Simulation summary

When the reaction Ru(tmm)(CO)3 → Ru(tmm)(CO)2* + CO* (Ru(tmm)(CO)3 = tricarbonyl(trimethylenemethane)ruthenium) at a full inhibitor layer of pyridine (bound by pyridine → C5H4N* + ½ H2; 4.7 per nm²), less one molecule per cell, on clean Cu(111) (1.48 nm² cell, gas at 10 Pa) is calculated with transition-state theory on rev-vdW-DF2//r²SCAN+rVV10 (remark: not checked against measurements; an unconfirmed saddle; the inhibitors move aside, over an unknown barrier; with estimated vibrations), the log10 of the rate constant of the reaction from the adsorbed state in s⁻¹ (250 °C) is -6.9, the log10 of the reverse rate constant in s⁻¹ (250 °C) is 9.7 and the log10 of the forward rate per site in s⁻¹, ignoring the reverse reaction (250 °C) is -16.7. We ran transition-state theory on optB88-vdW//r²SCAN+rVV10 on the reaction O-[C10H23Si]* + HfCl4 → O-HfCl3* + [C10H23Si]Cl at a full inhibitor layer of (dimethylamino)dimethyl(octyl)silane (bound by SiMe2(nOct)(NMe2) + H* → SiC10H23* + C2H7N; 2.8 per nm²), less one molecule per cell, on a-SiO$_{2}$ (4.1 OH/nm²) (1.45 nm² cell, gas at 10 Pa) (remark: not checked against measurements; an unconfirmed saddle; one patch of a glass that a learned potential made; the reference layer relaxed to a lower form; the slab has a lower form; with estimated vibrations) and found that its log10 of the rate constant of the reaction from the adsorbed state in s⁻¹ (250 °C) is -7.4. When the reaction Ru(cymene)(chd) → Ru(cymene)* + chd* (Ru(cymene)(chd) = (1,3-cyclohexadiene)(p-cymene)ruthenium) at a full inhibitor layer of acetylacetone (enol) (bound by Hacac → C5H7O2* + ½ H2; 3.4 per nm²), less one molecule per cell, on clean (100)-oriented TiN surface (1.78 nm² cell, gas at 10 Pa) is calculated with transition-state theory on optB88-vdW//r²SCAN+rVV10 (remark: not checked against measurements; from a constrained structure, not a true saddle; its electronic state is in doubt; with estimated vibrations), the log10 of the rate constant of the reaction from the adsorbed state in s⁻¹ (250 °C) is -34.9. We ran transition-state theory on r²SCAN+rVV10 on the reaction [C2H3O2]* + HfCp(OMe)3 → OMe* + [C2H3O2]Hf(C5H5)(OMe)2* (HfCp(OMe)3 = (cyclopentadienyl)trimethoxohafnium) at a full inhibitor layer of acetic acid (bound by AcOH → C2H3O2* + ½ H2; 7.4 per nm²), less one molecule per cell, on clean W(110) (1.48 nm² cell, gas at 10 Pa) (remark: not checked against measurements; from a constrained structure, not a true saddle; with estimated vibrations) and found that its log10 of the rate constant of the reaction from the adsorbed state in s⁻¹ (250 °C) is -36.4. When the reaction O-H* + MoO2Cl2 → O-MoO2Cl* + HCl at a full inhibitor layer of aniline (bound by aniline + NH2* → C6H6N* + NH3; 3.8 per nm²) on aminated m-HfO$_{2}$(001) slab carrying bridge-bonded NH$_{2}$ (3.8 nm⁻²) and bridge-bonded OH (3.8 nm⁻²) (1.06 nm² cell, gas at 10 Pa) is calculated with transition-state theory on rev-vdW-DF2//r²SCAN+rVV10 (remark: not checked against measurements; from a constrained structure, not a true saddle; the slab has a lower form; with estimated vibrations), the log10 of the rate constant of the reaction from the adsorbed state in s⁻¹ (400 °C) is -1.3. When the reaction Rh(acac)3 → Rh(acac)2* + acac* (Rh(acac)3 = tris(acetylacetonato)rhodium) at a full inhibitor layer of aniline (bound by aniline → C6H6N* + ½ H2; 1.9 per nm²) on clean Ru(0001) (1.57 nm² cell, gas at 10 Pa) is calculated with transition-state theory on rev-vdW-DF2//r²SCAN+rVV10 (remark: not checked against measurements; with estimated vibrations), the log10 of the rate constant of the reaction from the adsorbed state in s⁻¹ (250 °C) is -11.2. We ran transition-state theory on HSE06-D3(BJ)//r²SCAN+rVV10 on the reaction Si-H* + MoO2(acac)2 → Si-MoO2(acac)* + Hacac (MoO2(acac)2 = bis(acetylacetonato)dioxomolybdenum) on H-capped silicon (100)-(2×1) surface, one H on each atom of the dimers (2.36 nm² cell, gas at 10 Pa) (remark: r2SCAN+rVV10 missed its lab check on sticking probabilities; with estimated vibrations) and found that its log10 of the rate constant of the reaction from the adsorbed state in s⁻¹ (250 °C) is -8.8. We ran transition-state theory on HSE06-D3(BJ)//r²SCAN+rVV10 on the reaction O-H* + Ru(cymene)(chd) → O-Ru(cymene)(chd·H)* (Ru(cymene)(chd) = (1,3-cyclohexadiene)(p-cymene)ruthenium) on wurtzite CoO(0001) with 5.7 bridging OH per nm² (a model of cobalt's native oxide) (1.40 nm² cell, gas at 10 Pa) (remark: r2SCAN+rVV10 missed its lab check on sticking probabilities; a lower path may exist) and found that its log10 of the rate constant of the reaction from the adsorbed state in s⁻¹ (250 °C) is -3.3.